First-principles data

* CH<sub>3</sub>OH* → CH<sub>2</sub>OH* + H* on Rh(111) precovered with 11.9 F/nm², simulation cell of 1.01 nm² in the surface plane: optB88-vdW//rev-vdW-DF2 (remark: not checked against measurements; includes a transfer of charge that depends on the cell, and is probably overstated) reaction energy for separately adsorbed reactants and products 0.43 eV
* the reaction HCHO* → HCO* + H* on Si-terminated Mo5Si3(110): r2SCAN+rVV10//rev-vdW-DF2 (remark: not checked against measurements) reaction energy for separately adsorbed reactants and products 0.31 eV
* SiH<sub>2</sub>Cl<sub>2</sub>* → SiHCl<sub>2</sub>* + H* over RuSi(110) in the CsCl structure type, Ru/Si-terminated, carrying 16.5 Ru/nm², simulation cell of 0.97 nm² in the surface plane: optB88-vdW//rev-vdW-DF2 (remark: not checked against measurements; the program warned about an electronic state; an adsorbed state may be short-lived; it may split as it lands; the surface itself rearranges) reaction energy for separately adsorbed reactants and products -1.95 eV
* the reaction Ti(CH3)* + H* → Ti* + CH4* on Si/Ti-terminated C54-TiSi2(131) (axes a < b < c): RPBE//rev-vdW-DF2 (remark: this method puts whole depositions too far uphill) reaction energy for separately adsorbed reactants and products -0.02 eV
* hydroxylated hexagonal La<sub>2</sub>O<sub>3</sub>(0001) surface with 10.0 OH/nm², reaction O-H* + O-ZrCl3* → (O)2ZrCl2* + HCl (later ligand exchange; following O-H* + ZrCl4 → O-ZrCl3* + HCl; the grafted Zr is bonded to one O and two OH of the surface), 1.20 nm² slab cell: r2SCAN+rVV10 (remark: not checked against measurements; may be largely strain; other bonds change too) energy change of reaction, final state = separated products 2.41 eV, ΔE<sub>r</sub> to the adsorbed product state, prior to desorption 1.50 eV, desorption energy of the gaseous product 0.91 eV
* the reaction CO2* → CO* + O* on Ir(211) precovered with 5.5 O per nm², 1.09 nm² cell: rev-vdW-DF2 (remark: not checked against measurements) reaction energy for separately adsorbed reactants and products -0.03 eV
* reaction CNH2* → NH2* + C* on Sc/Si-terminated ScSi(010) (axes c < a < b): RPBE//rev-vdW-DF2 (remark: not checked against measurements) reaction energy for separately adsorbed reactants and products -0.82 eV
* dissociation step *CNH<sub>2</sub> → *NH<sub>2</sub> + *C on the (0001) facet of Ti<sub>5</sub>Si<sub>3</sub> terminated by both Si and Ti: rev-vdW-DF2 (remark: not checked against measurements; the program warned about an electronic state; an adsorbed atom has sunk below the surface) reaction energy for separately adsorbed reactants and products -3.23 eV
* surface reaction NiCl<sub>2</sub>(ads) → NiCl(ads) + Cl(ads) on Ni/Si-terminated NiSi(111) initially covered with 5.2 I adatoms per nm², simulation cell of 1.16 nm² in the surface plane: rev-vdW-DF2 (remark: this method puts whole depositions too far uphill; the layer rearranges into a higher form than its reference, and a lower one may exist; it may split as it lands) reaction energy for separately adsorbed reactants and products -0.61 eV
* otherwise clean Si0.5Ge0.5(001)-2×1, strained to the lattice of Si (−2.0%), reaction SiH2CH3* → SiH2* + CH3* (decomposition of an adsorbed fragment; the group's CH3 moves to a surface Si atom that is two bonds from its site, and its Si atom bonds to a surface Ge atom that is two bonds from its site) at the two atoms of one dimer (Si-SiH2CH3 and Si-H), 2.36 nm² cell: r2SCAN+rVV10 (remark: not checked against measurements; a state with two lone dangling bonds may have a lower, spin-polarized form; one random arrangement of the alloy; the reference surface relaxed to a lower form) reaction energy (ΔE<sub>rxn</sub>) -0.14 eV
* AlI<sub>3</sub>* → AlI<sub>2</sub>* + I* on the Al-terminated Ni<sub>2</sub>Al<sub>3</sub>(10-11) surface: optB88-vdW//rev-vdW-DF2 (remark: this method puts whole depositions too far uphill) reaction energy for separately adsorbed reactants and products -0.08 eV
* the reaction H2* → 2 H* on Si-terminated IrSi(011) (axes b < a < c) precovered with 8.9 Cl per nm², 1.57 nm² cell: RPBE//rev-vdW-DF2 (remark: not checked against measurements) reaction energy for separately adsorbed reactants and products -0.93 eV